Simulation summary

Ba2In2O5 in C2/m; SCAN (remark: doubtful: it includes the strain energy of another functional's geometry); E_f: -2.30 eV atom⁻¹
Y2NBi in P4/nmm, No. 129; vdW-DF-C09 (remark: doubtful: it includes the strain energy of another functional's geometry); E_f: -1.56 eV atom⁻¹
VWMoSe6 in P3m1; HSE06 (remark: doubtful: it includes the strain energy of another functional's geometry); E_f: -0.75 eV atom⁻¹
Sr2Se3 in P-1, No. 2; PBEsol; E_f: -1.58 eV atom⁻¹
YAg5Al2 in I4/mmm, No. 139; PET-OMat-S (machine-learned potential); E_f: -0.14 eV atom⁻¹
LaScAl4 in Pmma, No. 51; SCAN (remark: doubtful: it includes the strain energy of another functional's geometry); E_f: -0.49 eV atom⁻¹
Sr2Pd4ZnGe3 in P-4m2, No. 115; WC (remark: doubtful: it includes the strain energy of another functional's geometry); E_f: -0.71 eV atom⁻¹
FeRu4CoAl6 in Amm2, No. 38; PBEsol (remark: not the ground state); E_f: -0.59 eV atom⁻¹
Sr2Zn3Al5 in P-4m2, No. 115; PBEsol; E_f: -0.25 eV atom⁻¹
Ti2Mg5 in R-3m, No. 166; r2SCAN; E_f: 0.06 eV atom⁻¹
CuInTe2 in I-42d; PBEsol; E_f: -0.22 eV atom⁻¹ [measured: formation enthalpy -107.1 kJ/mol, or -0.2775 eV/atom]
Ag4Mg5In in P4/mmm, No. 123; r2SCAN; E_f: -0.20 eV atom⁻¹
Ba2ScS4 in I4/mmm, No. 139; BLYP (remark: doubtful: it includes the strain energy of another functional's geometry); E_f: -2.03 eV atom⁻¹
Ta2Ti3C2N3 in P3m1, No. 156; MACE-MPA-0 (machine-learned potential); E_f: -0.91 eV atom⁻¹
B6P3AsSb2 in P3m1, No. 156; PET-MAD-S 1.6 (machine-learned potential); E_f: -0.04 eV atom⁻¹
C16H8Se3 in P212121, No. 19; rVV10; E_f: 0.07 eV atom⁻¹